## CHgRu$_{3}$ (space group Pm$\bar{3}$m, cubic), uniaxially strained by -2% along [110]
rev-vdW-DF2 results
density of states within about 0.2 eV of the Fermi energy: 1.341 states/eV per atom

## AuSn$_{3}$ (space group P4/mmm, tetragonal)
optB88-vdW results
remark: doubtful
density of states within about 0.2 eV of the Fermi energy: 0.582 states/eV per atom
Fermi velocity averaged over the Fermi surface: 7.954 10⁵ m/s

## MgZn3Se4 (space group Pm-3m)
MS2 results
remark: doubtful
density of states within about 0.2 eV of the Fermi energy: 0.179 states/eV per atom

## dimanganese phosphide (space group P$\bar{6}$2m, hexagonal), ISPIN = 1
PBEsol results
remark: doubtful: the average over energy may be far from the value at the Fermi level itself, and can even change the other way
density of states within about 0.2 eV of the Fermi energy: 1.110 states/eV per atom

## Nb2CSi (space group R-3m)
PBE results
density of states within about 0.2 eV of the Fermi energy: 0.680 states/eV per atom
Fermi velocity averaged over the Fermi surface: 4.680 10⁵ m/s

## NbO$_{4}$Ti (space group Cmmm, orthorhombic), sheared by +2.25% between the [010] and [001] axes
r2SCAN results
density of states within about 0.2 eV of the Fermi energy: 0.584 states/eV per atom

## ZrVC2 (space group R-3m), -1.2% uniaxial strain along [11-20]
r2SCAN results
density of states within about 0.2 eV of the Fermi energy: 0.432 states/eV per atom
Fermi velocity averaged over the Fermi surface: 4.172 10⁵ m/s

## Ga$_{2}$Ge$_{2}$Te$_{5}$ (space group P$\bar{3}$m1, trigonal)
r2SCAN+SOC results
density of states within about 0.2 eV of the Fermi energy: 0.380 states/eV per atom